formula	method	remark	result
Cl on O's site in amorphous In-Zn oxide (In:Zn = 2:1)	DD-PBE0	a learned potential made the glass; not checked against measurements; only 4 of 8 sites gave a value; a lower hop is often missed; one hop doesn't show how mobile it is; the sites that gave a value needn't be typical	spread (standard deviation) across sites of the lowest one-hop diffusion barrier of Cl, charge +1 0.97 eV
Cl_O in amorphous In-Ga-Zn-O (In:Ga:Zn = 10:1:1)	DD-PBE0	a learned potential made the glass; not checked against measurements; a lower hop is often missed; one hop doesn't show how mobile it is	spread (standard deviation) across sites of the lowest one-hop diffusion barrier of Cl, charge +1 0.78 eV
an O vacancy in amorphous In-Sn oxide (In:Sn = 1:1)	HISS	a learned potential made the glass; not checked against measurements	std. dev. over sites of the lowest single-hop barrier for the vacancy to move, charge +2 0.37 eV
O interstitial in amorphous Ga-Zn-O (Ga:Zn = 1:5)	HSE06 hybrid DFT	a learned potential made the glass; not checked against measurements; it may sooner change its charge at most sites; a lower hop is often missed	standard deviation over sites of the lowest single-hop barrier (charge 0, the O-O bond passes to another pair of O) 0.31 eV
interstitial F in amorphous InGaZnO4	r2SCAN meta-GGA	a learned potential made the glass; not checked against measurements; a lower hop is often missed; one hop doesn't show how mobile it is	spread (standard deviation) across sites of the lowest one-hop diffusion barrier of F, charge -1 0.35 eV
doubly H-occupied O vacancy in amorphous indium gallium zinc oxide (In:Ga:Zn = 1:4:1)	r2SCAN meta-GGA	a learned potential made the glass; not checked against measurements	SD over sites of the lowest one-hop barrier, H moving among the metal atoms, q = 0 0.33 eV
interstitial O in amorphous In-Ga-Zn oxide (In:Ga:Zn = 3:2:1)	HSE06 (relaxed in HSE06)	a learned potential made the glass; not checked against measurements; it may sooner change its charge at some sites; a lower hop is often missed	standard deviation over sites of the lowest single-hop barrier (charge -2, the spare oxide ion moves on) 0.21 eV
H_i defect in amorphous In-Si-Zn oxide, cation ratio In:Si:Zn = 3:1:2	DD-PBE0	a learned potential made the glass; not checked against measurements	σ of the lowest one-hop proton barrier to another O over sites, charge +1 0.24 eV